Relaxed structures from a DFT study of these cases:
- bis(ethylcyclopentadienyl)ruthenium adsorbed on a full inhibitor layer of butylphosphonic acid (bound by BuPO3H2 + OH* → PC4H10O3* + H2O; 3.8 per nm²) on a disordered RuO2 layer on Ru(0001), with 3.8 OH per nm² (a model of ruthenium's native oxide)
- the reaction Ru(EtCp)2 → C14H17Ru* + H* (by C-H scission; Ru(EtCp)2 = bis(ethylcyclopentadienyl)ruthenium) at a full inhibitor layer of butylphosphonic acid (bound by BuPO3H2 + OH* → PC4H10O3* + H2O; 3.8 per nm²) on a disordered RuO2 layer on Ru(0001), with 3.8 OH per nm² (a model of ruthenium's native oxide)
- the reaction [C4H10O3P]H* + Ru(EtCp)2 → [C4H10O3P]Ru(EtCp)* + EtCpH (Ru(EtCp)2 = bis(ethylcyclopentadienyl)ruthenium) at a full inhibitor layer of butylphosphonic acid (bound by BuPO3H2 + OH* → PC4H10O3* + H2O; 3.8 per nm²) on a disordered RuO2 layer on Ru(0001), with 3.8 OH per nm² (a model of ruthenium's native oxide)
- bis(ethylcyclopentadienyl)ruthenium adsorbed on a full inhibitor layer of butylphosphonic acid (bound by BuPO3H2 + OH* → PC4H10O3* + H2O; 3.8 per nm²), less one molecule per cell, on a disordered RuO2 layer on Ru(0001), with 3.8 OH per nm² (a model of ruthenium's native oxide)
- the reaction Ru(EtCp)2 → C14H17Ru* + H* (by C-H scission; Ru(EtCp)2 = bis(ethylcyclopentadienyl)ruthenium) at a full inhibitor layer of butylphosphonic acid (bound by BuPO3H2 + OH* → PC4H10O3* + H2O; 3.8 per nm²), less one molecule per cell, on a disordered RuO2 layer on Ru(0001), with 3.8 OH per nm² (a model of ruthenium's native oxide)
- the reaction [C4H9O3P]H* + Ru(EtCp)2 → [C4H9O3P]Ru(EtCp)* + EtCpH (Ru(EtCp)2 = bis(ethylcyclopentadienyl)ruthenium) at a full inhibitor layer of butylphosphonic acid (bound by BuPO3H2 + OH* → PC4H10O3* + H2O; 3.8 per nm²), less one molecule per cell, on a disordered RuO2 layer on Ru(0001), with 3.8 OH per nm² (a model of ruthenium's native oxide)
- the reaction O-H* + Ru(EtCp)2 → O-Ru(EtCp)* + EtCpH (Ru(EtCp)2 = bis(ethylcyclopentadienyl)ruthenium) at a full inhibitor layer of butylphosphonic acid (bound by BuPO3H2 + OH* → PC4H10O3* + H2O; 3.8 per nm²), less one molecule per cell, on a disordered RuO2 layer on Ru(0001), with 3.8 OH per nm² (a model of ruthenium's native oxide)

They can include metastable forms and reference structures, such as a clean host or a free molecule. Learned potentials proposed many of the starting structures, and made any amorphous part.

A slab (C31H68O47P6Ru92, net moment 3.2 μB), relaxed in r2SCAN+rVV10 with the first 25 atoms held:
244
Lattice="13.485 0 0 -6.7425 11.6784 0 0 0 32.5" pbc="T T F"
Ru 1.348 0.779 6
Ru 4.045 0.779 6
Ru 6.742 0.779 6
Ru 9.439 0.779 6
Ru 12.136 0.779 6
Ru 0 3.114 6
Ru 2.697 3.114 6
Ru 5.394 3.114 6
Ru 8.091 3.114 6
Ru 10.788 3.114 6
Ru -1.349 5.45 6
Ru 1.348 5.45 6
Ru 4.045 5.45 6
Ru 6.742 5.45 6
Ru 9.439 5.45 6
Ru -2.697 7.786 6
Ru 0 7.786 6
Ru 2.697 7.786 6
Ru 5.394 7.786 6
Ru 8.091 7.786 6
Ru -4.046 10.121 6
Ru -1.349 10.121 6
Ru 1.348 10.121 6
Ru 4.045 10.121 6
Ru 6.742 10.121 6
Ru 5.387 1.557 8.023
Ru -1.346 3.916 8.035
Ru 1.346 3.892 8.033
Ru 6.742 3.886 8.038
Ru 9.424 3.881 8.006
Ru -2.675 6.233 8.035
Ru -0.026 6.239 8.044
Ru 8.076 6.247 8.043
Ru -4.04 8.541 8.02
Ru 1.351 8.577 8.045
Ru 6.741 8.553 8.016
Ru -5.374 10.92 8.023
Ru -2.696 10.899 8.048
Ru 5.377 10.922 8.04
Ru 0.017 1.542 8.062
Ru 2.687 1.562 8.094
Ru 8.09 1.567 8.077
Ru 10.795 1.553 8.051
Ru 4.039 3.893 8.062
Ru 2.723 6.228 8.056
Ru 5.392 6.219 8.065
Ru -1.349 8.578 8.068
Ru 4.067 8.589 8.067
Ru -0.007 10.868 8.067
Ru 2.695 10.876 8.097
Ru 10.724 3.095 10.04
Ru 9.42 5.447 10.027
Ru 1.331 5.508 10.04
Ru 6.785 10.267 10.017
Ru 6.724 0.731 10.113
Ru 5.409 3.086 10.084
Ru -0.052 3.187 10.056
Ru 6.763 5.417 10.111
Ru -2.697 7.786 10.117
Ru -0.004 7.786 10.115
Ru 2.757 7.765 10.109
Ru 8.172 7.807 10.12
Ru -4.05 10.116 10.062
Ru 1.336 0.814 10.242
Ru 4.077 0.864 10.165
Ru 9.47 0.852 10.159
Ru 12.182 0.853 10.171
Ru 2.601 3.147 10.188
Ru 8.061 3.055 10.199
Ru 4.094 5.44 10.168
Ru -1.324 5.458 10.238
Ru 5.409 7.703 10.154
Ru 1.253 10.004 10.2
Ru -1.359 10.093 10.217
Ru 4.227 10.069 10.247
O 2.646 10.751 11.38
O 9.447 2.529 11.565
O -0.741 4.12 11.766
O 9.423 5.173 11.934
O 6.956 0.342 12.041
O 1.189 5.88 12.029
O 4.134 1.256 12.091
O 12.092 1.267 12.132
O 2.163 3.374 12.134
O 6.776 5.204 12.127
O 5.558 7.512 12.1
O 2.977 7.776 12.071
O 8.469 7.776 12.135
O 5.07 10.038 12.137
O -2.342 10.133 12.058
O 1.308 1.029 12.242
Ru 6.793 8.979 12.198
Ru -3.905 11.482 12.244
Ru 6.504 11.424 12.292
Ru 6.907 2.178 12.433
Ru 4.069 3.255 12.367
O 4.125 5.27 12.419
Ru -0.242 7.355 12.632
Ru -2.919 8.165 12.663
Ru -2.268 5.363 12.784
Ru 1.901 9.291 12.781
O -5.436 10.315 12.77
Ru -0.499 10.354 12.864
Ru 0.69 4.304 13.141
Ru 8.168 6.009 13.2
O 5.641 3.031 13.347
Ru 2.633 6.346 13.294
Ru 5.707 6.169 13.462
Ru 8.885 2.674 13.551
O 10.836 3.655 13.617
O -1.281 8.622 13.617
O 10.03 1.185 13.667
O -0.598 5.708 13.769
O -3.415 6.61 13.76
O 1.271 7.71 13.815
Ru 11.77 1.982 13.963
O -0.097 2.895 14.048
O 0.981 10.344 13.975
O 8.295 4.371 14.088
O 3.473 9.469 14.231
O 5.67 0.127 14.268
O -3.526 11.311 14.285
O 12.583 0.099 14.44
O 7.145 7.068 14.414
O 4.091 7.01 14.562
O 2.072 4.754 14.701
P 4.374 0.385 15.025
O 5.71 4.866 15.007
H -4.704 11.663 15.032
O 4.054 1.863 15.204
H 2.996 11.309 15.21
P 3.795 8.407 15.291
H -3.115 9.036 15.295
O 6.985 9.749 15.356
O 8.569 2.262 15.536
P 6.716 11.237 15.603
O 1.31 0.319 15.677
H 6.09 9.157 15.675
O 11.123 2.15 15.925
H 2.829 2.441 15.873
H -0.633 4.063 15.935
H -1.405 7.334 15.868
H 1.596 8.901 15.971
H 5.157 2.723 16.124
O 2.933 11.672 16.117
P 1.749 4.375 16.181
O 4.992 8.719 16.151
H -0.878 9.788 16.171
P 9.733 1.569 16.255
H 8.372 4.767 16.299
H -2.986 6.697 16.299
H 1.963 7.21 16.265
C -2.825 8.879 16.338
O 2.062 2.877 16.394
C 2.355 8.22 16.365
P 5.985 4.71 16.484
H -0.179 5.664 16.513
C -2.264 7.482 16.528
C 0.031 4.595 16.615
C -2.262 11.361 16.675
O 5.717 3.187 16.814
C -1.793 9.915 16.763
H 8.341 7.087 16.885
H -3.746 9.02 16.915
C 7.652 5.04 17.072
O 2.519 5.261 17.137
H -3.246 11.492 17.139
H 5.174 0.347 17.203
H 4.975 11.095 17.195
C 5.992 11.487 17.216
H 12.687 0.889 17.384
O 5.101 5.594 17.363
C 7.862 6.456 17.637
H -1.923 7.354 17.56
C 2.622 8.535 17.831
H -1.515 9.709 17.804
H 7.361 1.461 17.865
H -2.319 4.091 17.854
H 7.767 4.304 17.879
H 6.896 6.92 17.851
H 2.957 9.573 17.923
C 9.48 1.775 18.012
H -0.019 3.054 18.123
C -0.19 4.136 18.058
H 6.848 9.711 18.084
H 9.484 2.852 18.201
H 3.444 7.914 18.213
H 0.518 8.792 18.185
H -5.598 11.125 18.177
C 6.851 10.788 18.277
H 8.252 0.059 18.446
C 8.181 1.149 18.52
H 10.359 1.36 18.515
H 2.424 1.747 18.59
C -1.581 4.472 18.566
H -1.698 5.558 18.575
H 0.551 4.614 18.706
Ru 3.743 5.139 18.745
H 9.672 5.988 18.705
H 1.148 7.242 18.7
C 1.372 8.315 18.676
C 8.689 6.417 18.918
H -4.124 8.483 18.928
H 4.888 2.02 19.063
H 3.098 0.3 19.348
H 4.219 10.87 19.39
C 2.875 1.356 19.505
H 8.204 5.728 19.623
C 8.849 7.776 19.585
C 6.368 11.049 19.701
H 7.874 8.206 19.831
H 5.021 9.356 19.772
H 13.076 0.452 19.882
C 4.147 2.11 19.863
C 7.861 1.562 19.956
H 7.701 2.648 19.979
H 11.784 2.834 19.981
C -1.835 3.919 19.96
C 5.011 10.426 19.998
C 1.519 8.87 20.086
H 1.576 9.961 20.063
H 6.908 1.108 20.243
C 3.941 3.558 20.157
H 6.033 4.358 20.221
H 2.138 1.415 20.309
H 1.718 3.756 20.289
H 10.637 4.138 20.306
C 2.687 4.22 20.388
C 4.976 4.537 20.361
H 7.112 10.648 20.398
H -4.06 7.701 20.51
C 4.369 5.791 20.646
H 2.437 8.516 20.563
H -1.138 4.35 20.685
C 2.935 5.59 20.654
H 0.676 8.598 20.726
H 4.603 1.661 20.756
H 9.875 1.687 20.776
H 2.192 6.351 20.834
H 4.879 6.73 20.811
H 9.114 0.112 20.976
C 8.926 1.188 20.978
H 4.729 10.555 21.045
H 8.618 1.469 21.987

A slab (C34H69O45P5Ru92, net moment 1.7 μB), relaxed in r2SCAN+rVV10 with the first 25 atoms held:
245
Lattice="13.485 0 0 -6.7425 11.6784 0 0 0 32.5" pbc="T T F"
Ru 1.348 0.779 6
Ru 4.045 0.779 6
Ru 6.742 0.779 6
Ru 9.439 0.779 6
Ru 12.136 0.779 6
Ru 0 3.114 6
Ru 2.697 3.114 6
Ru 5.394 3.114 6
Ru 8.091 3.114 6
Ru 10.788 3.114 6
Ru -1.349 5.45 6
Ru 1.348 5.45 6
Ru 4.045 5.45 6
Ru 6.742 5.45 6
Ru 9.439 5.45 6
Ru -2.697 7.786 6
Ru 0 7.786 6
Ru 2.697 7.786 6
Ru 5.394 7.786 6
Ru 8.091 7.786 6
Ru -4.046 10.121 6
Ru -1.349 10.121 6
Ru 1.348 10.121 6
Ru 4.045 10.121 6
Ru 6.742 10.121 6
Ru 5.389 1.554 8.03
Ru 10.792 1.55 8.047
Ru -1.345 3.915 8.036
Ru 1.348 3.895 8.03
Ru 6.739 3.891 8.035
Ru 9.428 3.889 8
Ru -2.675 6.237 8.036
Ru -0.021 6.241 8.043
Ru -4.042 8.537 8.028
Ru 1.349 8.58 8.045
Ru 6.742 8.553 8.015
Ru -5.373 10.914 8.031
Ru 5.383 10.917 8.034
Ru 0.014 1.546 8.051
Ru 8.091 1.55 8.067
Ru 2.686 1.565 8.087
Ru 4.034 3.9 8.056
Ru 2.724 6.232 8.051
Ru 5.404 6.213 8.074
Ru 8.072 6.25 8.063
Ru -1.348 8.583 8.077
Ru 4.073 8.586 8.06
Ru -2.698 10.892 8.051
Ru -0.014 10.873 8.084
Ru 2.692 10.879 8.088
Ru 10.716 3.09 10.039
Ru 1.347 5.518 10.045
Ru 9.432 5.452 10.032
Ru 6.79 10.243 10.02
Ru 6.72 0.742 10.126
Ru 4.07 0.857 10.143
Ru 5.381 3.101 10.072
Ru 8.062 3.055 10.135
Ru -0.044 3.183 10.052
Ru 6.768 5.37 10.136
Ru -2.694 7.786 10.133
Ru 0.013 7.782 10.125
Ru 2.763 7.779 10.091
Ru -4.054 10.103 10.082
Ru 1.314 0.819 10.2
Ru 9.459 0.861 10.155
Ru 12.187 0.859 10.153
Ru 2.623 3.151 10.182
Ru 4.1 5.448 10.159
Ru -1.312 5.451 10.222
Ru 5.432 7.696 10.153
Ru 8.17 7.824 10.164
Ru 1.239 10.013 10.209
Ru 4.222 10.073 10.221
Ru -1.362 10.111 10.265
O 2.635 10.783 11.363
O 9.413 2.514 11.566
O -0.689 4.148 11.763
O 9.48 5.15 11.928
O 1.296 5.92 12.045
O 3.062 7.891 12.035
O 6.877 0.627 12.091
O 4.07 1.213 12.062
O 12.096 1.321 12.084
O 2.198 3.386 12.132
O 5.677 7.349 12.085
O 4.999 10.025 12.099
O -2.387 10.19 12.069
O 1.244 1.039 12.201
O 8.419 7.761 12.193
Ru 6.71 8.953 12.238
Ru -3.987 11.487 12.244
O 6.909 4.867 12.256
Ru 6.458 11.437 12.277
Ru 4.095 3.191 12.387
Ru 7.012 2.544 12.47
O 4.22 5.232 12.468
Ru -0.142 7.419 12.626
Ru -2.913 8.215 12.643
Ru -2.198 5.374 12.756
Ru 1.911 9.37 12.77
O -5.529 10.315 12.782
Ru -0.52 10.535 12.858
Ru 0.748 4.343 13.133
Ru 8.291 5.915 13.232
Ru 2.777 6.441 13.261
O 5.517 2.819 13.453
Ru 5.826 5.992 13.486
O -1.24 8.691 13.521
Ru 8.954 2.685 13.602
O 10.912 3.659 13.594
O 10.134 1.204 13.686
O -0.541 5.774 13.721
O -3.351 6.637 13.732
O 1.387 7.757 13.794
O 0.97 10.451 13.933
Ru 11.861 2.002 13.958
O -0.027 2.948 14.039
O -3.773 11.376 14.237
O 12.787 0.237 14.281
O 8.531 4.379 14.284
O 3.443 9.502 14.28
O 5.475 0.02 14.376
O 5.987 9.074 14.401
O 4.373 7.111 14.458
O 2.162 4.898 14.574
H 7.128 7.802 14.64
O 7.25 6.826 14.696
H 5.54 11.204 14.701
P 4.574 8.651 14.838
O 5.799 4.676 15.033
P 4.132 0.267 15.078
H 2.993 11.275 15.225
O 3.941 1.744 15.411
O 8.755 2.193 15.583
H -2.333 9.066 15.711
H -0.364 5.333 15.766
O 11.318 2.105 15.922
H 2.782 2.672 15.937
H -4.021 9.487 15.936
P 1.936 4.757 16.138
O 3.153 11.627 16.122
H 5.069 2.478 16.161
H 1.311 7.565 16.197
P 9.936 1.518 16.289
H -0.387 7.943 16.251
O 2.087 3.23 16.418
C -3.034 9.538 16.409
P 6.071 4.429 16.51
H 8.136 5.525 16.613
C 4.423 8.722 16.623
C -2.66 11.001 16.613
H 8.287 3.798 16.745
C 0.251 5.153 16.651
H -2.975 6.814 16.724
H -5.878 11.147 16.658
O 5.726 2.934 16.791
H 3.635 7.994 16.848
H 4.014 9.709 16.85
O 2.883 5.656 16.861
C 0.471 7.686 16.884
H -0.308 0.736 16.997
H -0.141 4.25 17.123
C 7.729 4.651 17.12
H 4.242 5.483 17.15
H 8.887 7.362 17.136
H -1.674 11.099 17.081
H 1.403 1.067 17.185
H 6.108 7.499 17.242
C 0.639 0.302 17.327
H 6.401 9.234 17.325
H 0.923 9.769 17.3
H -3.387 11.489 17.27
O 5.239 5.372 17.417
C -3.563 7.334 17.488
C 5.649 8.456 17.494
C 0.198 6.363 17.595
C -3.056 8.748 17.708
C 0.789 8.828 17.839
C 9.715 1.713 18.052
H -0.794 6.393 18.06
H -2.053 8.733 18.146
H 8.638 1.819 18.206
H 3.657 2.165 18.203
H 10.176 2.666 18.332
H 0.922 6.225 18.404
H -3.537 6.743 18.404
H 1.712 8.621 18.39
H -3.702 9.259 18.434
H -0.239 2.682 18.465
C 7.856 4.802 18.643
H -0.004 8.971 18.578
H 2.977 11.326 18.648
H 11.311 0.389 18.677
C -6.171 11.531 18.779
C 10.255 0.566 18.906
H 8.921 4.703 18.886
H 7.583 5.823 18.916
H 6.496 10.811 18.9
H 3.001 4.639 19.02
C 5.206 8.452 18.957
H 6.129 0.664 19.053
H 4.427 7.69 19.078
H -5.261 10.988 19.059
C 3.626 2.501 19.227
H 7.217 2.807 19.185
H 4.723 9.412 19.174
H 5.992 4.024 19.393
C -0.077 2.295 19.46
C 7.061 3.836 19.515
H -2.861 11.4 19.613
C 3.276 3.816 19.661
C 0.349 0.962 19.758
H 7.187 8.832 19.778
H 6.653 7.158 19.912
C 5.93 0.234 20.038
C 6.319 8.194 19.962
H -0.453 10.882 20.04
C 4.435 0.298 20.36
C 10.097 0.852 20.395
C 3.936 1.707 20.375
Ru 1.853 2.383 20.49
H 9.053 1.119 20.598
H 10.701 1.726 20.66
C -0.232 3.011 20.687
H 6.509 0.801 20.771
H -0.537 4.042 20.786
C 7.438 3.969 20.984
H 5.978 8.379 20.983
H 3.135 10.47 21.038
H 8.494 3.733 21.147
C 3.368 3.844 21.085
H 4.799 11.062 21.065
C 0.454 0.863 21.183
H 7.269 4.989 21.34
C 3.759 11.341 21.255
H -2.505 11.51 21.329
C 3.771 2.546 21.525
H 6.842 3.3 21.609
H 3.161 4.694 21.717
H -5.99 11.657 21.727
C 0.093 2.121 21.756
H 3.666 11.567 22.318
H 3.925 2.24 22.55
H 0.072 2.359 22.809

A slab (C34H69O45P5Ru92, net moment 0.5 μB), relaxed in r2SCAN+rVV10 with the first 25 atoms held:
245
Lattice="13.485 0 0 -6.7425 11.6784 0 0 0 32.5" pbc="T T F"
Ru 1.348 0.779 6
Ru 4.045 0.779 6
Ru 6.742 0.779 6
Ru 9.439 0.779 6
Ru 12.136 0.779 6
Ru 0 3.114 6
Ru 2.697 3.114 6
Ru 5.394 3.114 6
Ru 8.091 3.114 6
Ru 10.788 3.114 6
Ru -1.349 5.45 6
Ru 1.348 5.45 6
Ru 4.045 5.45 6
Ru 6.742 5.45 6
Ru 9.439 5.45 6
Ru -2.697 7.786 6
Ru 0 7.786 6
Ru 2.697 7.786 6
Ru 5.394 7.786 6
Ru 8.091 7.786 6
Ru -4.046 10.121 6
Ru -1.349 10.121 6
Ru 1.348 10.121 6
Ru 4.045 10.121 6
Ru 6.742 10.121 6
Ru 5.385 1.557 8.035
Ru 1.352 3.895 8.031
Ru 6.735 3.894 8.03
Ru 9.44 3.895 8
Ru -2.673 6.237 8.035
Ru -0.018 6.241 8.042
Ru 2.726 6.235 8.048
Ru -4.041 8.536 8.027
Ru 1.351 8.577 8.046
Ru 6.742 8.552 8.013
Ru -5.371 10.914 8.03
Ru 5.381 10.914 8.031
Ru 0.012 1.543 8.05
Ru 8.092 1.545 8.063
Ru 10.776 1.547 8.065
Ru 2.684 1.56 8.088
Ru -1.353 3.908 8.053
Ru 4.033 3.902 8.05
Ru 5.404 6.213 8.07
Ru 8.073 6.25 8.062
Ru -1.346 8.583 8.076
Ru 4.07 8.586 8.062
Ru -2.697 10.893 8.052
Ru -0.009 10.878 8.084
Ru 2.696 10.89 8.098
Ru 10.745 3.108 10.046
Ru 9.431 5.434 10.03
Ru 1.357 5.514 10.04
Ru 6.79 10.245 10.016
Ru 6.71 0.748 10.132
Ru 5.375 3.098 10.079
Ru 8.114 3.085 10.062
Ru -0.02 3.176 10.053
Ru 6.769 5.369 10.13
Ru 5.425 7.693 10.144
Ru -2.689 7.785 10.135
Ru 0.011 7.784 10.125
Ru 2.765 7.777 10.096
Ru -4.054 10.095 10.081
Ru 1.307 0.817 10.196
Ru 4.064 0.852 10.151
Ru 9.424 0.872 10.199
Ru 12.175 0.856 10.154
Ru 2.645 3.157 10.161
Ru -1.301 5.444 10.214
Ru 4.1 5.441 10.154
Ru 8.172 7.814 10.16
Ru 1.241 10.007 10.213
Ru 4.219 10.068 10.22
Ru -1.359 10.107 10.255
O 2.631 10.777 11.373
O -0.682 4.119 11.748
O 8.874 2.363 11.824
O 9.454 5.057 11.927
O 1.296 5.918 12.033
O 3.055 7.884 12.047
O 6.816 0.61 12.082
O 4.073 1.181 12.077
O 12.062 1.283 12.089
O 2.267 3.378 12.132
O 5.661 7.327 12.068
O 4.985 10.006 12.095
O -2.39 10.165 12.06
O 1.24 1.014 12.2
O 6.894 4.839 12.244
O 8.389 7.719 12.186
Ru 6.694 8.93 12.221
Ru -3.996 11.458 12.246
Ru 6.447 11.408 12.269
Ru 6.924 2.564 12.37
Ru 4.157 3.132 12.443
O 4.222 5.197 12.472
Ru -0.154 7.405 12.628
Ru -2.915 8.195 12.64
Ru -2.218 5.324 12.724
Ru 1.903 9.361 12.793
O -5.538 10.287 12.768
Ru -0.534 10.531 12.86
Ru 0.775 4.334 13.109
Ru 8.279 5.884 13.227
Ru 2.768 6.421 13.261
Ru 5.805 5.975 13.474
O -1.253 8.671 13.53
O 5.549 2.762 13.551
O 10.896 3.618 13.587
O -0.558 5.737 13.68
O -3.367 6.589 13.681
O 10.191 1.177 13.799
O 1.373 7.733 13.81
Ru 9.025 2.676 13.874
O 0.945 10.43 13.948
Ru 11.923 1.968 13.971
O 0.016 2.929 14.003
O -3.759 11.261 14.235
O 12.86 0.22 14.297
O 8.401 4.351 14.319
O 5.982 9.054 14.326
O 5.462 0.023 14.381
O 3.429 9.488 14.352
O 4.362 7.098 14.456
O 2.179 4.85 14.568
H 7.145 7.794 14.6
O 7.248 6.819 14.674
H 5.608 11.204 14.739
P 4.589 8.634 14.834
O 5.746 4.694 15.041
P 4.101 0.272 15.05
H -3.591 8.895 15.175
O 3.834 1.759 15.274
H 3.188 11.348 15.373
H -0.208 5.735 15.714
O 8.95 2.217 15.869
H 2.696 2.605 15.898
O 11.516 2.18 15.964
H 4.933 2.558 16.131
P 1.882 4.698 16.121
H -2.178 6.997 16.083
H -1.396 9.503 16.119
H 9.596 6.642 16.217
C -3.418 8.764 16.253
O 3.431 11.669 16.264
O 2.019 3.172 16.404
P 10.203 1.558 16.47
H -0.397 4.193 16.512
P 5.95 4.487 16.532
C 0.185 5.119 16.526
C -3.105 7.311 16.569
C 4.654 8.685 16.636
H 7.987 5.587 16.679
H -4.358 9.059 16.734
C -2.298 9.69 16.713
C -2.635 11.176 16.672
O 5.506 3.013 16.829
H 8.196 3.857 16.848
H 6.669 9.406 16.838
O 2.787 5.591 16.9
H 6.545 7.657 16.859
H 4.191 9.627 16.941
H -0.223 7.819 16.975
H 4.011 7.872 16.986
H -3.614 11.373 17.121
H 4.844 0.074 17.241
C 7.597 4.701 17.182
H 4.123 5.519 17.171
C 6.065 8.573 17.213
O 5.146 5.483 17.4
H 1.438 7.461 17.389
H -0.159 1.229 17.476
H -2.986 7.169 17.648
H -6.053 11.376 17.594
C 0.41 7.36 17.739
H -2.043 9.428 17.747
C 0.058 5.881 17.854
C 0.551 0.664 18.082
H 1.495 1.211 18.05
H -0.98 5.787 18.193
C 10.191 1.726 18.252
H 9.777 2.714 18.477
H 3.31 3.06 18.46
H 11.236 1.75 18.567
H 0.683 5.416 18.624
H 8.397 0.58 18.68
H -0.376 3.297 18.677
C 7.649 4.884 18.703
C 6.078 8.574 18.735
H 3.138 11.332 18.735
H 8.087 7.771 18.909
C 9.444 0.621 19.001
H 8.7 5.043 18.981
H 7.115 5.798 18.974
H 0.481 9.154 18.964
H -5.473 9.527 18.983
H 5.555 7.68 19.094
C 0.242 8.093 19.063
H 5.512 9.436 19.108
H 5.674 1.116 19.151
H 7.564 2.793 19.229
H 6.019 3.607 19.282
C 7.498 8.611 19.287
H 3.266 0.429 19.398
H -0.786 8.015 19.433
C 0.078 0.489 19.52
C 3.343 3.222 19.526
C 7.078 3.732 19.52
H 5.843 11.663 19.525
C -0.301 3.069 19.73
H 3.027 5.426 19.687
H 0.9 7.674 19.83
H -1.21 11.154 19.809
C 5.332 0.532 20.008
H -5.989 11.504 20.068
C 3.189 4.48 20.182
C 3.842 0.769 20.263
C -0.048 1.771 20.278
H 7.512 8.564 20.378
C 9.523 0.81 20.512
C 3.549 2.212 20.519
H -0.615 5.06 20.708
H 10.568 0.973 20.8
H 8.985 1.721 20.795
Ru 1.585 3.127 20.826
C -0.422 4.002 20.804
H 5.927 0.835 20.872
C 7.232 3.969 21.015
H 2.786 10.386 21.039
H 1.178 11.102 20.983
H 3.509 0.173 21.118
H 8.282 4.084 21.297
H 6.707 4.88 21.313
C 2.216 11.291 21.265
H 6.813 3.145 21.597
C 3.299 4.258 21.588
C -0.007 1.918 21.703
C 3.522 2.863 21.795
C -0.24 3.289 22.026
H 2.248 11.446 22.345
H 0.166 1.118 22.408
H 3.228 5.011 22.358
H 3.652 2.374 22.749
H -0.274 3.711 23.019
